{"formula": "wurtzite AlN", "sg": "P63mc", "case": "B on Al's site next to interstitial N, charge +2, spin 1/2, about Cs symmetry, nucleus: N with 1 B at 1.47 Å and 3 Al at 1.91 to 2.05 Å, 2.38 Å from the atom with the most spin, mean of 2 alike", "xc": "PBEsol on HSE06 geometries", "¹⁴N isotropic hyperfine coupling constant [MHz]": 5.26, "¹⁴N anisotropic hyperfine constant b (A∥ = a + 2b) [MHz]": 1.82, "quadrupolar coupling constant CQ for nitrogen-14 [MHz]": -1.38, "local spin population from Voronoi analysis [electrons]": 0.032}